First-principles data

Compound  System  Functional  Remark  Desorption energy of the etch product [eV]
α-AlF₃(01-12), six-coordinated site  reaction AlI2* + F* → Al vacancy + AlFI2(g) at a top Al atom (originally bonded to 6 F), 1.92 nm² surface cell  rev-vdW-DF2//r2SCAN+rVV10  not checked against measurements; a state may be metastable  3.90